Simulation summary

Crystal	Space group	System	Method	Remark	Result	experiment
AlBNAs	P3m1	-	DFT (PBEsol)	-	orientationally averaged effective hole mass (harmonic average) 0.314 m_0	-
trigonal LiNbO₃	-	under uniaxial strain of -1% in the [112̄0] direction	DFT (PBEsol)	-	orientationally averaged effective hole mass (harmonic average) 1.829 m_0; strain energy 0.654 meV atom⁻¹; uniaxial stress (tension positive) -1.737 GPa	-
Sr2HfTiO6	P4/mmm	-	DFT (PBE)	doubtful	orientationally averaged effective hole mass (harmonic average) 1.395 m_0	-
SnSi3C4	P-43m	+0.5% biaxial strain in the (111) plane	GFN1-xTB (tight binding)	doubtful	orientationally averaged effective hole mass (harmonic average) 1.106 m_0	-
In₂GaAlO₆	No. 187	under biaxial strain of +2% in the (112̄0) plane, other dimensions fixed	rSCAN	doubtful	orientationally averaged effective hole mass (harmonic average) 1.981 m_0	-
YNbO₄	No. 115	under 8 GPa	DFT-LDA	-	orientationally averaged effective hole mass (harmonic average) 1.246 m_0	-
NaAuBr₂	No. 166	under 1 GPa	r2SCAN meta-GGA	doubtful	orientationally averaged effective hole mass (harmonic average) 1.036 m_0	-
Mo₂S₃Se	No. 156	applied [112̄0]–[0001] shear of +1.2%	r2SCAN meta-GGA	-	orientationally averaged effective hole mass (harmonic average) 0.742 m_0	-
Mo₂Se₃Te	No. 156	-1% isotropic strain within the (0001) plane	PBE+D3(BJ)	-	orientationally averaged effective hole mass (harmonic average) 1.352 m_0; strain energy 2.821 meV atom⁻¹; direction-averaged in-plane stress σ_ip (positive for tension) -2.107 GPa	-
LiAgNb2O6	R3	-	GLLB-SC	doubtful	orientationally averaged effective hole mass (harmonic average) 2.807 m_0	-
Ag6AsPS6	R3	+1.2% uniaxial strain along [0001]	r2SCAN meta-GGA	-	orientationally averaged effective hole mass (harmonic average) 0.573 m_0	-
AuScF₄	No. 65	-	r²SCAN+D3(BJ)-ATM	doubtful	orientationally averaged effective hole mass (harmonic average) 2.325 m_0	-
ScGaAl₂S₆	No. 146	-	r2SCAN meta-GGA	-	orientationally averaged effective hole mass (harmonic average) 0.973 m_0	-
InAl₂N₃	No. 9	-2.25% isotropic strain within the (001) plane	DFT (PBE)	-	orientationally averaged effective hole mass (harmonic average) 0.814 m_0	-
MoSeTe	No. 187	-	rev-vdW-DF2	doubtful	orientationally averaged effective hole mass (harmonic average) 0.910 m_0	-
Mg2TiSn3O10	Cm	-	DFT-LDA	doubtful	orientationally averaged effective hole mass (harmonic average) 2.857 m_0	-
ScTaO₂S₂	No. 166	-	r2SCAN meta-GGA	doubtful: the gap is so narrow that the bands may be inverted	orientationally averaged effective hole mass (harmonic average) 0.354 m_0	-
SnSi₂C₃	No. 119	+2.4% isotropic strain within the (001) plane	revPBE	-	orientationally averaged effective hole mass (harmonic average) 0.435 m_0	-
AlBN2	P-4m2	+2% biaxial strain in the (100) plane	PBEsol+D3	doubtful	orientationally averaged effective hole mass (harmonic average) 0.729 m_0	-
trigonal Se	P3121	+1% uniaxial strain along [11-20]	PBE+D3(BJ)	doubtful: it relaxed to a cell whose proportions differ from the given one's by over 8%	orientationally averaged effective hole mass (harmonic average) 0.243 m_0; strain energy 0.132 meV atom⁻¹; uniaxial stress (tension positive) 0.210 GPa	unstrained Se (trigonal, P3121): hole mass 1.4 m_e (density-of-states)
ScYBiAlO₆	No. 146	-	DFT (PBE)	-	orientationally averaged effective hole mass (harmonic average) 3.450 m_0; polycrystalline shear modulus in the Voigt-Reuss-Hill approximation 62.46 GPa; aggregate Young's modulus Y (VRH) 163.9 GPa; single-crystal elastic constant C11 264.5 GPa; single-crystal elastic constant C12 135.2 GPa	-
GeSi4C5	P3m1	+0.5% biaxial strain in the (0001) plane	PBE+D3	-	orientationally averaged effective hole mass (harmonic average) 0.579 m_0	-
Al₅C₃N	No. 186	-	PBEsol+D3(BJ)	-	orientationally averaged effective hole mass (harmonic average) 0.853 m_0	-
GaBN₂	No. 160	under 5 GPa	DFT-LDA	-	orientationally averaged effective hole mass (harmonic average) 0.609 m_0	-
Hg2ZnTe3	C2	-	PBE+D3(BJ)	doubtful	orientationally averaged effective hole mass (harmonic average) 0.426 m_0	-
AlGa₅N₆	No. 8	-	DFT (PBEsol)	-	orientationally averaged effective hole mass (harmonic average) 0.469 m_0	-
VPO₅	No. 15	-	LAK	doubtful	orientationally averaged effective hole mass (harmonic average) 2.598 m_0	-
LaHfTaO₆	No. 149	-	DFT (PBE)	-	orientationally averaged effective hole mass (harmonic average) 2.148 m_0	-
CaHfTa₂O₈	No. 3	under uniaxial strain of -0.8% in the [001] direction	DFT (PBE)	doubtful	orientationally averaged effective hole mass (harmonic average) 2.446 m_0	-
CaSrSn₂O₆	No. 123	under 12 GPa	DFT (PBEsol)	doubtful	orientationally averaged effective hole mass (harmonic average) 0.945 m_0	-
GaSe	-	sheet, +1% uniaxial strain along the shortest lattice vector	DFT (PBEsol)	-	orientationally averaged effective hole mass (harmonic average) 2.937 m_0; strain energy 0.561 meV atom⁻¹; 2D uniaxial stress σ (positive in tension) 0.691 N/m	-
Pb₂HfTiO₆	No. 99	-	DFT (PBE)	-	orientationally averaged effective hole mass (harmonic average) 0.560 m_0; polycrystalline shear modulus in the Voigt-Reuss-Hill approximation 44.20 GPa; aggregate Young's modulus Y (VRH) 115.6 GPa; structural energy difference relative to the Pmm2 form -5.66 meV atom⁻¹; ν (Hill average) 0.308	-